DFT results

According to r2SCAN molecular dynamics, the recoil ejection of MoBr from the surface of initially bare Mo(110), then modified (added Br: 3.6 per nm²) (kick along the outward normal to the group MoBr as a whole with ligands that it shared with its neighbours, which has 10 Mo-Mo and 2 Br-Mo bonds to the surface and whose Mo lies 2.07 Å below the highest atom, 0.84 nm² cell at 0 K) (remark: not checked against measurements) has an estimated final outward KE of escaped MoBr following a recoil of 9.744 eV of 0.08 eV, an estimated final outward KE of escaped MoBr following a recoil of 10.28 eV of 0.58 eV and an estimated final outward KE of escaped MoBr following a recoil of 11.98 eV of 2.40 eV.